Computed values

TiCo<sub>4</sub>Ga<sub>3</sub> [I4/mmm] / r2SCAN / strain at the best match to MgO(001) that keeps its symmetry: 2.1 % / smallest cell that fits MgO(001) within 2%: 150 Å² / strain at the best simple match to MgO(001) that keeps its symmetry: 2.1 % / strain at the best simple match to MgO(001): 2.1 %